{"formula": "hexagonal niobium disilicide", "sg": "P6₂22, no. 180", "case": "freestanding 0.84-nm-diameter nanowire oriented along the [21̄1̄0] direction, wire stoichiometry Nb₆Si₁₂, 18-atom 1D unit cell, axial current, 300 K, resolved by projection on spheres around the atoms", "xc": "r²SCAN", "remark": "partly reconstructed from the ideal cut", "ballistic conductance fraction at undercoordinated sites [%]": 95.0}
{"formula": "amorphous InGaZnO_x (In/Ga/Zn molar ratio 1/3/6)", "case": "Zn atom (with a share of the trapped electrons; neighbours O at 2.03, 2.03 and 2.05 Å; nearest metal Zn at 2.49 Å; 2.82 Å from the defect) at an O vacancy holding one H (charge -1; as H on metal; the missing O was bonded to 1 In and 2 Zn; nearest metals Zn at 1.8 Å, In at 2.1 Å, Zn at 2.8 Å, Zn at 2.8 Å and Zn at 3.0 Å)", "xc": "HSE06 ΔSCF on r2SCAN geometries", "remark": "not checked against measurements; a learned potential made the glass; it may ionize in a larger cell; metals trap two of the electrons, and in HSE06 such forms are almost never as stable as charge +1; without the cell's charged background, about 0.2 eV higher per unit of positive charge", "zinc 2p core-level binding energy minus its mean value in the film without defects [eV]": -0.31}
{"formula": "amorphous MoO₃ with an OH density of 4.1 nm⁻², as a model of native Mo oxide", "case": "reaction OH* + aniline → NHPh* + H2O, 1.46 nm² periodic slab, gas held at 10 Pa", "xc": "transition-state theory on HSE06-D3(BJ)//r2SCAN+rVV10", "remark": "r2SCAN+rVV10 missed its lab check on sticking probabilities; an electron probably moves on adsorption; an upper limit; one patch of a glass that a learned potential made; the adsorbed molecule is an ion; with estimated vibrations", "log10 of the site-normalised net rate (s⁻¹) at 150 °C, parallel reactions not considered": -8.2, "log10 of the site-normalised net rate (s⁻¹) at 250 °C, parallel reactions not considered": -4.7, "log10 of the site-normalised net rate (s⁻¹) at 350 °C, parallel reactions not considered": -3.9, "log10 of the site-normalised net rate (s⁻¹) at 450 °C, parallel reactions not considered": -3.4}
{"formula": "amorphous InGaZnO_x (In/Ga/Zn molar ratio 3/1/2)", "case": "O atom (bonded to 1 Ga and 3 Zn; 3.47 Å from the defect) at an O vacancy holding two H (charge 0; as two H on metals; the missing O was bonded to 2 In, 1 Ga and 1 Zn; nearest metals In at 2.1 Å, In at 2.1 Å, Ga at 2.3 Å, Zn at 2.8 Å and Ga at 3.3 Å)", "xc": "HSE06 on r2SCAN geometries", "remark": "such values missed their lab check; a learned potential made the glass; includes a lasting rearrangement of the glass", "C_Q(¹⁷O) [MHz]": -2.87}
{"formula": "Sn on O's site in free-standing monolayer SnO", "xc": "HSE06", "remark": "the same atoms are lower as another defect; an unsure charge correction; such values missed their lab check", "(2+/+) thermodynamic transition level above the valence band edge [eV]": 0.33, "(2+/+) thermodynamic transition level below the conduction band edge [eV]": 3.66, "vacuum-referenced (+2/+1) charge transition level [eV]": -5.77}
{"formula": "phosphorus–chlorine neutral-atom pair in isolation", "case": "lowest-lying state found, measured from the free-atom dissociation limit", "xc": "scalar-relativistic LDA", "remark": "not checked against measurements", "interaction potential at an internuclear distance of 0.45 Å [eV]": 864.3, "interaction potential at an internuclear distance of 0.5 Å [eV]": 640.1, "interaction potential at an internuclear distance of 0.6 Å [eV]": 376.4, "interaction potential at an internuclear distance of 0.7 Å [eV]": 239.0, "interaction potential at an internuclear distance of 0.8 Å [eV]": 160.5, "interaction potential at an internuclear distance of 0.9 Å [eV]": 108.0}
{"formula": "second transition state in the aqueous cleavage of the Si-Si bond of SiH(SiH3)2-SiH3 (a cluster model of silicon) by OH⁻ with N(CH3)4⁺", "case": "3 further explicit waters, etchant at 1 mol/L, its parts already together, associative path; at this point: Si-Si breaks", "xc": "ωB97M-V/SMD//B3LYP-D4", "bond order (Wiberg) of the Si–Si linkage to the departing fragment": 0.26, "central Si atomic charge (IAO) [e]": 0.60, "leaving-silicon IAO charge [e]": -0.16}
{"formula": "c-boron nitride", "case": "Va_B–Va_N center, charge +1, spin 1/2, about Cs symmetry, nucleus: B with 4 N at 1.50 to 1.60 Å, 3.04 Å from the atom with the most spin, mean of 2 alike", "xc": "HSE06", "remark": "in a test radical the isotropic part was over 25% off the all-electron value", "isotropic component of the boron-11 hyperfine interaction [MHz]": -3.44, "b(¹¹B) (A∥ = a + 2b) [MHz]": 0.66}
{"formula": "aqueous half-reaction [Cr(OH)(H2O)5]²⁺ + H⁺ + e⁻ ⇌ [Cr(H2O)6]²⁺", "xc": "ωB97M-V/SMD//B3LYP-D4 with 12 explicit outer waters", "remark": "the method's mean absolute error on like measurements is 0.19 V", "standard reduction potential vs. SHE [V]": -0.26}
{"formula": "gas-phase dissociative ionization e⁻ + TeCl(OMe) → Te(OMe) + Cl⁺ + 2 e⁻", "xc": "CCSD(T)//ωB97X-D3(BJ)", "remark": "not checked against measurements", "minimum energy thermochemically required for the reaction at 0 K [eV]": 15.62}
{"formula": "Cr + PF₃ dissociation channel of the isolated Cr(PF₃) molecule", "xc": "ωB97M-V//ωB97X-D3(BJ)", "remark": "not checked against measurements", "bond dissociation energy at 0 K [eV]": -0.02}
{"formula": "W_Se in free-standing monolayer 2H-WSe₂", "xc": "HSE06", "remark": "such values missed their lab check", "(2+/+) thermodynamic transition level above the valence band edge [eV]": -0.46, "(2+/+) thermodynamic transition level below the conduction band edge [eV]": 2.54, "vacuum-referenced (+2/+1) charge transition level [eV]": -5.94, "(+/0) thermodynamic transition level above the valence band edge [eV]": 0.67, "(+/0) thermodynamic transition level below the conduction band edge [eV]": 1.41, "vacuum-referenced (+1/0) charge transition level [eV]": -4.81}